The (110) surface of LiBi in P4/mmm (11.8 Å film) was studied in rSCAN, where its WF equals 4.05 eV.
A sheet of HfNbS4 in P2/m (2 layers) was studied in GGA-PBE, where its WF equals 5.45 eV.